First-principles data

When BaCuZnAl in R3m, No. 160 is calculated with MS2, the ΔE<sub>f</sub> is -0.19 eV atom⁻¹. When Sn<sub>4</sub>PbGeSi<sub>2</sub> in Cm, No. 8 is calculated with LDA, the ΔE<sub>f</sub> is 0.15 eV atom⁻¹. When HfOsCoGa in F-43m, No. 216 is calculated with revTPSS, the ΔE<sub>f</sub> is -0.44 eV atom⁻¹. When LaCu<sub>2</sub>SiAs in I4mm, No. 107 is calculated with BLYP, the ΔE<sub>f</sub> is -0.50 eV atom⁻¹.